DFT results

| crystal | symmetry | theory | result |
|---|---|---|---|
| AcMgPtZn2 | Imm2 | r2SCAN | EFG Vzz (Ac) 15.8 ×10²¹ V/m²; EFG asymmetry parameter η at the Ac site 0.28; EFG Vzz (Mg) 0.80 ×10²¹ V/m²; EFG asymmetry parameter η at the Mg site 0.69; Mg NQCC (absolute value) 3.86 MHz; highest Mg NQR frequency 1.08 MHz |
| Sr2Mg3 | Fdd2 | r2SCAN | EFG Vzz (Sr) 1.99 ×10²¹ V/m²; EFG asymmetry parameter η at the Sr site 0.60; Sr NQCC (absolute value) 14.7 MHz; highest Sr NQR frequency 2.37 MHz |
| Ag7In4Ga | C2/m | r2SCAN | EFG Vzz (Ga) 10.3 ×10²¹ V/m²; EFG asymmetry parameter η at the Ga site 0.07; Ga NQCC (absolute value) 42.8 MHz; highest Ga NQR frequency 21.4 MHz |
| TaVC | P3m1 | r2SCAN | EFG Vzz (Ta) -0.15 ×10²¹ V/m²; EFG asymmetry parameter η at the Ta site 0.00; Ta NQCC (absolute value) 11.5 MHz; highest Ta NQR frequency 2.46 MHz; EFG Vzz (V) -3.30 ×10²¹ V/m²; EFG asymmetry parameter η at the V site 0.00 |
| CaLa4Y3S8 | R-3m | r2SCAN | EFG Vzz (Ca) 0.29 ×10²¹ V/m²; EFG asymmetry parameter η at the Ca site 0.00; Ca NQCC (absolute value) 0.290 MHz; highest Ca NQR frequency 0.062 MHz; EFG Vzz (Y) 0.61 ×10²¹ V/m²; EFG asymmetry parameter η at the Y site 0.49 |
| MgSbS2Cl | C2/m | r2SCAN+rVV10 | EFG Vzz (Sb) -22.0 ×10²¹ V/m²; EFG asymmetry parameter η at the Sb site 0.09; Sb NQCC (absolute value) 289 MHz; highest Sb NQR frequency 86.4 MHz; EFG Vzz (Cl) -4.49 ×10²¹ V/m²; EFG asymmetry parameter η at the Cl site 0.71 |
| KCaBiBr6 | P-31c | r2SCAN+rVV10 | EFG Vzz (Br) 19.5 ×10²¹ V/m²; EFG asymmetry parameter η at the Br site 0.51; Br NQCC (absolute value) 146 MHz; highest Br NQR frequency 76.0 MHz |
| C3H4N4O | P21/c | r2SCAN+rVV10 | EFG Vzz (O) -12.6 ×10²¹ V/m²; EFG asymmetry parameter η at the O site 0.70; O NQCC (absolute value) 7.77 MHz; highest O NQR frequency 2.16 MHz |